Y7RuO12 [P1], close pair by DFT-HSE06 (remark: doubtful: it includes the strain energy of another functional's geometry) -> energy change ΔE on forming the pair from isolated defects 0.118 eV
MnRu7Si4 [Cm], middle pair by DFT-HSE06 (remark: doubtful: it includes the strain energy of another functional's geometry) -> energy change ΔE on forming the pair from isolated defects -0.140 eV
Ca2Au4SO7 [P1], close pair by optB86b-vdW (remark: doubtful: it includes the strain energy of another functional's geometry) -> energy change ΔE on forming the pair from isolated defects -0.441 eV
Mg7PbGe4 [Cm], far pair by DFT-r2SCAN (remark: doubtful: the cells may differ in a second way, such as a distortion that only some of them made, so their differences needn't come from the stated change) -> energy change ΔE on forming the pair from isolated defects -1.053 eV
Be25As2Te27 [Imm2], close pair by OFR2 (remark: doubtful: it includes the strain energy of another functional's geometry) -> energy change ΔE on forming the pair from isolated defects -1.781 eV
Zn4AuP7 [P1], close pair by DFT-r2SCAN (remark: doubtful: the reference from which the result counts may be unsound) -> energy change ΔE on forming the pair from isolated defects -0.696 eV
Cu4Zn2Si2TeSe7 [P1], close pair by vdW-DF-C09 (remark: doubtful: it includes the strain energy of another functional's geometry) -> energy change ΔE on forming the pair from isolated defects 0.131 eV
Y2Nb16C9 [C2/m], middle pair by r2SCAN+SOC (remark: doubtful: it includes the strain energy of another functional's geometry) -> energy change ΔE on forming the pair from isolated defects -0.177 eV